{"compound": "gold vanadium oxide (AuV₃O₉)", "space_group": "C2/c", "method": "r²SCAN", "nearest neighbours (V–O) [Å]": 1.59, "nearest neighbours (Au–O) [Å]": 1.96}
{"compound": "intermetallic ZrCoNi₄", "space_group": "F4̄3m", "method": "r²SCAN", "nearest neighbours (Ni–Ni) [Å]": 2.34, "nearest neighbours (Co–Ni) [Å]": 2.76, "nearest neighbours (Zr–Ni) [Å]": 2.77}
{"compound": "Mn2Co2Ni2InGa", "space_group": "P-4m2", "method": "r²SCAN", "nearest neighbours (Co–Ga) [Å]": 2.49, "nearest neighbours (Mn–Co) [Å]": 2.49, "nearest neighbours (Mn–Ni) [Å]": 2.49, "nearest neighbours (Ni–In) [Å]": 2.60}
{"compound": "BaCeAgSeS2", "space_group": "Cmcm", "method": "r2SCAN+rVV10", "nearest neighbours (Ag–S) [Å]": 2.52, "nearest neighbours (Ag–Se) [Å]": 2.65, "nearest neighbours (Ce–S) [Å]": 2.90, "nearest neighbours (Ba–Se) [Å]": 3.20}
{"compound": "intermetallic Sr₂HfPt₄Ga₃", "space_group": "P4̄m2", "method": "r²SCAN", "nearest neighbours (Pt–Ga) [Å]": 2.54, "nearest neighbours (Hf–Pt) [Å]": 2.67, "nearest neighbours (Sr–Ga) [Å]": 3.28}
{"compound": "intermetallic HfV₄In", "space_group": "F4̄3m", "method": "r²SCAN", "nearest neighbours (V–V) [Å]": 2.51, "nearest neighbours (Hf–V) [Å]": 3.03, "nearest neighbours (V–In) [Å]": 3.05}
{"compound": "intermetallic Nb₂VW", "space_group": "P4/mmm", "method": "r²SCAN", "nearest neighbours (Nb–V) [Å]": 2.78, "nearest neighbours (Nb–W) [Å]": 2.78}
{"compound": "PbSbO₂I", "space_group": "Cmcm", "method": "r²SCAN", "nearest neighbours (Sb–O) [Å]": 2.12, "nearest neighbours (Pb–O) [Å]": 2.55, "nearest neighbours (Pb–I) [Å]": 3.40}
{"compound": "intermetallic FePt₆Zn", "space_group": "P4/mmm", "method": "r²SCAN", "nearest neighbours (Fe–Pt) [Å]": 2.73, "nearest neighbours (Pt–Pt) [Å]": 2.73, "nearest neighbours (Pt–Zn) [Å]": 2.75}
{"compound": "intermetallic Hf₂WZn", "space_group": "P4/mmm", "method": "r²SCAN", "nearest neighbours (Hf–W) [Å]": 2.85, "nearest neighbours (Hf–Zn) [Å]": 2.91}
{"compound": "Tl₃O(OH)", "space_group": "C2/m", "method": "r2SCAN+rVV10", "nearest neighbours (O–H) [Å]": 0.97, "nearest neighbours (Tl–O) [Å]": 2.32}
{"compound": "Nb₂CTeS", "space_group": "P3m1", "method": "r2SCAN+rVV10", "nearest neighbours (Nb–C) [Å]": 2.22, "nearest neighbours (Nb–S) [Å]": 2.50, "nearest neighbours (Nb–Te) [Å]": 2.85}
{"compound": "vanadium iron silicide (V₂Fe₃Si)", "space_group": "P6₃/mmc", "method": "r²SCAN", "nearest neighbours (Fe–Fe) [Å]": 2.27, "nearest neighbours (Fe–Si) [Å]": 2.37, "nearest neighbours (V–Fe) [Å]": 2.73}
{"compound": "intermetallic SrIrAl₃", "space_group": "Imma", "method": "r²SCAN", "nearest neighbours (Ir–Al) [Å]": 2.43, "nearest neighbours (Sr–Al) [Å]": 3.37}
{"compound": "C6H26As2Mn3N8S6", "space_group": "P-1", "method": "r2SCAN+rVV10", "nearest neighbours (N–H) [Å]": 1.02, "nearest neighbours (C–H) [Å]": 1.09, "nearest neighbours (Mn–N) [Å]": 2.22, "nearest neighbours (As–S) [Å]": 2.25}
{"compound": "barium lanthanum titanium oxide (BaLaTi₂O₅)", "space_group": "P4/mmm", "method": "r2SCAN+U", "nearest neighbours (Ti–O) [Å]": 2.00, "nearest neighbours (La–O) [Å]": 2.63, "nearest neighbours (Ba–O) [Å]": 2.82}